When ScOF (Pmmn) is calculated with TPSS (remark: doubtful), the electron effective mass m* is 1.84 mₑ. We ran r2SCAN+SOC on C6H6Se6 (P21/c) (remark: doubtful) and found that its electron effective mass m* is 1.96 mₑ. When smithsonite (ZnCO3) is calculated with vdW-DF2, the electron effective mass m* is 0.64 mₑ. We ran r²SCAN on C4H4N8O2 (P21/c) (-2.4% uniaxial strain along [001]) and found that its electron effective mass m* is 4.70 mₑ. We ran r2SCAN+D3(BJ) on C2H9N4O4P (Cc) (remark: doubtful) and found that its electron effective mass m* is 3.37 mₑ. We ran HSEsol on NaZnAsO4 (I-4) and found that its electron effective mass m* is 0.43 mₑ. We ran vdW-DF-cx on K2InH5 (P4/mmm) and found that its electron effective mass m* is 0.40 mₑ. When GeHfO3 (Pm-3m) (at 9 GPa) is calculated with HSE06, the electron effective mass m* is 0.29 mₑ. We ran MS0 on Li3AcBi2 (P-3m1) (remark: doubtful: the gap is so narrow that the bands may be inverted) and found that its electron effective mass m* is 0.22 mₑ. When orthorhombic KAlO2 (+0.8% (001) biaxial strain) is calculated with r2SCAN+rVV10, the electron effective mass m* is 0.43 mₑ. When SrCF (C2/m) (-1.5% (001) biaxial strain) is calculated with SCAN+rVV10, the electron effective mass m* is 0.86 mₑ. We ran WC on Rb2SrCdP2 (P-4m2) and found that its electron effective mass m* is 0.14 mₑ.